When Ca4PrO(BO3)3 in Cm is calculated with r²SCAN (remark: has imaginary modes; without LO-TO splitting), the top zone-centre optical mode is 1344 1/cm.

When CeCuS2 in #14 is calculated with r²SCAN (remark: without LO-TO splitting), the top zone-centre optical mode is 302 1/cm.

We ran r²SCAN+U on Fe2Ti2O7 in C2/m (remark: without LO-TO splitting) and found that its top zone-centre optical mode is 909 1/cm.

When Ni(N2H5)2(SO4)2 in #2 is calculated with r²SCAN+U+rVV10 (remark: without LO-TO splitting), the top zone-centre optical mode is 3452 1/cm.